| Crystal | Symmetry | Case | Functional | Remark | Result | expt. |
|---|---|---|---|---|---|---|
| orthorhombic HgCdOSe | Pca21, #29 | (100)-oriented surface, t_film = 16.7 Å | DFT-r2SCAN | - | mean distance to the nearest neighbour 2.286 Å; distance between the film's outermost nuclei 15.45 Å; shortest distance between two atoms 2.090 Å | - |
| monoclinic VB3 | C2/m, #12 | (001)-oriented surface, t_film = 5.5 Å | mBEEF | - | computed band gap 0.00 eV | - |
| tetragonal Ga3ZnIr4Ca2 | P-4m2, #115 | neutral Zn_Ca center, supercell of 30 atoms | DFT (LDA) | - | density of states within about 0.4 eV of the Fermi level 0.433 states/eV per atom | - |
| cubic GaInHf6N | F-43m, #216 | - | PET-OMat-S (machine-learned potential) | - | bulk modulus 128 GPa | - |
| tetragonal Ni2VNb5 | P-4m2, #115 | - | optB88-vdW | doubtful: it includes the strain energy of another functional's geometry | energy of mixing from V3Ni and Nb3Ni in the Pm-3n structure 26.61 meV/atom | - |
| tetragonal Cu3Ir | P4/nmm, #129 | (100)-oriented surface, t_film = 4.0 Å | SG4 | - | work function 4.56 eV | - |
| BaMgPdZn | R3m | Ca substituting for Mg, 1 in 8 | r2SCAN+D3(BJ) | - | substitution energy 0.46 eV | - |
| trigonal Cr2Ti4C3N3 | P3m1, #156 | neutral Cr_Ti center (site 4 of 4), supercell of 48 atoms | DFT-PBEsol | doubtful | density of states within about 0.4 eV of the Fermi level 0.445 states/eV per atom; spin polarisation near the Fermi level 19.85 %; net spin moment of the cell 15.45 μB; largest spin moment on one atom 2.048 μB | - |
| monoclinic Mo2V7 | C2/m, #12 | - | DFT (LDA) | - | density of states within about 0.2 eV of the Fermi level 1.371 states/eV per atom | - |
| trigonal Zn4Cd4S7Se | P3m1, #156 | Cu_Zn center (site 3 of 4), 1 of 12 replaced | DFT-PBEsol | - | substitution energy 1.81 eV | - |
| tetragonal ordered Ge0.3Si0.7 | I-4m2, #119 | Ga_Ge center (next to 4 Ge), 1 of 9 replaced | DFT-HSE06 | - | computed widest gap near the Fermi level 0.693 eV; computed gap between filled and empty levels 0.000 eV | Ge0.3Si0.7 (alloy, amorphous): optical gap 1.5 eV (film, hydrogenated amorphous alloy) |
| tetragonal Ti2CoSi2 | P4/mbm, #127 | (100)-oriented surface, t_film = 11.8 Å | MVS | - | density of states within about 0.2 eV of the Fermi level 0.483 states/eV per atom | - |